Calculated properties

compound, space group, system, method, remark, surface energy γ [J/m2]
Be8O33Se8, #1, (11-1) face, r²SCAN, may be polar, 0.78
I5SnY, #12, (001) face, r²SCAN, -, 0.02
full-Heusler Pd2SnY, -, (111) face, r²SCAN, -, 1.25
Al4NdO24Sr7Ta4, #215, (100) face, r²SCAN, -, 1.35
Al7As16Ga8Pb, #42, (110) face, r²SCAN, perhaps lowered by a distortion, 0.86
ScTe6Zn4, #12, (001) face, r²SCAN+rVV10, -, 0.30
Li2Nd2Ge3, Cmcm, (001) surface, r²SCAN, -, 0.94
Co5Fe3, #65, (221) face, r²SCAN, -, 2.55
HgI2Si, #51, (100) face, r²SCAN+rVV10, -, 0.07
AlIr3Ti2, #12, (100) face, r²SCAN, -, 2.34
La3OSn, #221, (100) face, r²SCAN+rVV10, -, 0.99
AlInSb2, #122, (110) face, r²SCAN, -, 0.53
Cl2GeS, #33, (010) face, r²SCAN, -, 0.01
BGa2Pd6, #225, (100) face, GGA-PBEsol, -, 1.58
C3Ta2W, #186, (10-11) face, GGA-PBEsol, -, 3.26
AgCFeO6Se, #146, (10-17) face, r²SCAN+U+rVV10, -, 0.53
LuCoGeO5, Pbam, "(120) surface, no spin", r²SCAN, perhaps lowered by a distortion, 1.82
Ge6IrY2, #64, (112) face, r²SCAN, -, 1.22
N17Ti16, #87, (530) face, r²SCAN+rVV10, -, 1.79
bismuth iron oxide, #99, (111) face, r²SCAN+U+rVV10, -, 1.19
Al3InP4, #215, (331) face, r²SCAN, may be polar, 1.16
Th3P4-type trizirconium tetranitride, -, (110) face, r²SCAN, -, 2.23
SrCa3Ti4O12, Pm, (120) surface, r²SCAN, -, 1.27
Pt2B, P-3m1, (11-22) surface, r²SCAN+rVV10, -, 1.69
AlMnTi2, #51, "(102) face, non-spin-polarized", r²SCAN, -, 2.28
Fe4Ni5Al10, R-3m, (11-20) surface, r²SCAN, -, 1.91
Ba3SeSi3Sn, #9, (010) face, r²SCAN+rVV10, -, 0.57
Be7Co4SiTi3, #166, (10-11) face, r²SCAN, -, 2.34
Ag24BeCa7F48, #8, (001) face, r²SCAN, may be polar, 0.33
B2O6Te, #14, (100) face, r²SCAN+D4, -, 1.10
LaN5NbTi3, #59, (103) face, GGA-PBEsol, -, 1.35
HfLa2Pb6Sn2Te13, #2, (1-10) face, r²SCAN+rVV10, -, 0.34